r²SCAN predicts that Ge at the Σ5 (001) twist grain boundary in bcc Mo (substituting on the most open Mo site, one solute atom per 0.99 nm²) (remark: this method missed its lab check) has an energy change on moving the solute from a substitutional site in bulk Mo to the segregation site of -0.30 eV.
transition-state theory on rev-vdW-DF2//r2SCAN+rVV10 gives the reaction Hf(NMe2)4 → C8H23HfN4* + H* (by C-H scission; Hf(NMe2)4 = tetrakis(dimethylamido)hafnium) at a full inhibitor layer of benzenethiol (bound by PhSH → C6H5* + S* + ½ H2; 2.0 per nm²) on W(110) (clean surface) (1.48 nm² cell, gas at 10 Pa) (remark: not checked against measurements; a product has no bond to the surface, and might desorb; an unconfirmed saddle; with estimated vibrations) a log10 of the reverse rate constant in s⁻¹ at 250 °C of 10.4.
r2SCAN+rVV10 gives one Kr atom in non-crystalline silicon oxycarbide containing 9 atom % C but no H (simulation cell Si42C10O64) (at one cell's bottleneck, in a ring of 6 Si, 1 C and 5 O atoms, centred 1.8 Å from the nearest atom of the undisturbed glass, closest contact Kr to O 2.51 Å, at the transition state) (remark: the glass is a bond-switching model) a highest harmonic frequency of the guest (host atoms fixed) of 230 cm⁻¹ and a 2nd largest harmonic wavenumber of the guest species with the host immobilized of 200 cm⁻¹.
ωB97M-V without VV10//ωB97X-D3(BJ) gives gaseous Al(acac) (name: (acetylacetonato)aluminium) (remark: not checked against measurements) an isotropic static electronic polarizability of 16.9 Å^3.
HSE06 on r2SCAN geometries gives an In atom (neighbours O at 2.03, 2.09, 2.14, 2.19 and 2.34 Å; H at 2.29 Å; nearest metal Ga at 2.99 Å; 2.29 Å from the defect) at interstitial H (charge 0; as H on metal; nearest metals In at 2.3 Å, Ga at 3.1 Å, In at 3.1 Å, Zn at 3.2 Å and In at 3.2 Å) in amorphous InGaZnO4 of low density (5.24 g/cm³) (remark: a learned potential made the glass; this form is never the stable one in HSE06) an integrated s spin density within the atom's PAW sphere of -0.008 electrons, a l = 1 projected spin population in the atom's PAW augmentation sphere of 0.001 electrons and a d-orbital spin population in the atom's PAW sphere of 0.011 electrons.
HISS + transition-state theory with a kT/h prefactor predicts that a regular O atom near the interface of amorphous Al2O3 on bixbyite In2O3(001) (5.1 Å into the amorphous Al2O3 from interface 2, total charge +1, reaction: O-H → H on another O, sought towards the channel's middle) (remark: one path at one site in one model; not checked against measurements) has a log10 of the ZPE-corrected reverse rate constant in s⁻¹ at 125 °C of 9.3 and a log10 of the ZPE-corrected reverse rate constant in s⁻¹ at 400 °C of 11.0.
rev-vdW-DF2 predicts that Al(N(CH3)2)(CH3) adsorbed on Al-terminated Al3Ti(110) has a d(Al_ads–Ti_surf), shortest of 2.72 Å, a nearest-neighbour distance from adsorbate Al to surface Al of 2.82 Å, a d(N_ads–Al_surf), shortest of 2.00 Å, an internal Al-C bond length of the adsorbate of 1.98 Å, an internal Al-N bond length of the adsorbate of 2.00 Å and an internal C-N bond length of the adsorbate of 1.48 Å.
transition-state theory with Eckart tunneling on PBE0-D3(BJ)//ωB97X-D3(BJ) gives the gas-phase reaction RuO4 + Si(NH2)4 → RuO3(NHSi(NH2)3)(OH) (second reactant: a molecular model of an amino group; surface modeled: silicon nitride) (remark: not checked against measurements; spin-contaminated; part of the path wasn't followed, so the barrier may be higher) a log10 k_HPL at 100 °C (k in cm³/molecule/s) of -29.5, a log10 k_HPL at 200 °C (k in cm³/molecule/s) of -26.2, a log10 k_HPL at 300 °C (k in cm³/molecule/s) of -24.0 and a log10 k_HPL at 400 °C (k in cm³/molecule/s) of -22.4.